Computed values

| compound | system | theory | remark | highest filled level relative to the wurtzite phase's (aligned at the anions) [eV] | lowest empty level relative to the wurtzite phase's (aligned at the anions) [eV] |
|---|---|---|---|---|---|
| zinc blende Al₀.₇₅Sc₀.₂₅N co-doped with 2.08% Mg and 2.08% Zr on the cation sites | zero stress, one Al₃₄Sc₁₂ZrMgN₄₈ special quasirandom structure (SQS) | HSE06 on r2SCAN+rVV10 geometries | not checked against measurements | 0.03 | -0.93 |
| layered hexagonal (held flat) Al0.75Sc0.25N with Mg on 4.17% of the cation sites and Hf on 4.17% of the cation sites | stress-free, one quasi-random Al32Sc12Hf2Mg2N48 cell | HSE06 on r2SCAN+rVV10 geometries | not checked against measurements | 1.11 | -0.29 |
| Li+Nb co-substituted rocksalt GaN (cation-site fractions: 16.7% Li, 16.7% Nb) | zero stress, one Ga₃₂Li₈Nb₈N₄₈ special quasirandom structure (SQS) | HSE06 on r2SCAN+rVV10 geometries | not checked against measurements | -0.99 | 0.22 |
| h-BN-like ZnS with 33.3% Mg substitution on the cation sublattice, layers constrained to be planar | zero stress, one Zn₃₂Mg₁₆S₄₈ special quasirandom structure (SQS) | HSE06 on r2SCAN+rVV10 geometries | not checked against measurements | 0.38 | -0.66 |
| layered hexagonal (held flat) GaN with Li on 12.5% of the cation sites and Zr on 25% of the cation sites | stress-free, one quasi-random Ga30Zr12Li6N48 cell | HSE06 on r2SCAN+rVV10 geometries | not checked against measurements | 0.21 | 0.04 |
| Be+Ti co-substituted rocksalt AlN (cation-site fractions: 4.17% Be, 4.17% Ti) | zero stress, one Al₄₄Be₂Ti₂N₄₈ special quasirandom structure (SQS) | HSE06 on r2SCAN+rVV10 geometries | not checked against measurements | 0.81 | -0.57 |
| rock salt AlN with Ca on 4.17% of the cation sites and Sn on 4.17% of the cation sites | stress-free, one quasi-random Al44Ca2Sn2N48 cell | HSE06 on r2SCAN+rVV10 geometries | not checked against measurements | 0.49 | 0.84 |
| layered hexagonal (held flat) ZnO with Li on 25% of the cation sites and Al on 25% of the cation sites | stress-free, one quasi-random Zn24Li12Al12O48 cell | HSE06 on r2SCAN+rVV10 geometries | not checked against measurements | 0.31 | 0.11 |
| rs-Al₀.₆₇Sc₀.₃₃N doped with 2.08 cation% Zn and 2.08 anion% O | zero stress, one Al₃₁Sc₁₆ZnN₄₇O special quasirandom structure (SQS) | HSE06 on r2SCAN+rVV10 geometries | not checked against measurements | 0.92 | -0.87 |
| zinc blende AlN with Zn on 25% of the cation sites and Ge on 25% of the cation sites | stress-free, one quasi-random Al24Zn12Ge12N48 cell | HSE06 on r2SCAN+rVV10 geometries | not checked against measurements | -0.10 | -0.03 |
| layered hexagonal (held flat) Al0.75Sc0.25N with P on 2.08% of the anion sites | stress-free, one quasi-random Al36Sc12PN47 cell | HSE06 on r2SCAN+rVV10 geometries | not checked against measurements | 1.15 | -0.23 |
| aluminum-doped rocksalt Zn₀.₆₇Mg₀.₃₃O, dopant site fraction 8.33%, compensating cation-vacancy site fraction 4.17% | zero stress, one Zn₂₆Mg₁₆Al₄O₄₈ special quasirandom structure (SQS) | HSE06 on r2SCAN+rVV10 geometries | not checked against measurements | -0.20 | 0.68 |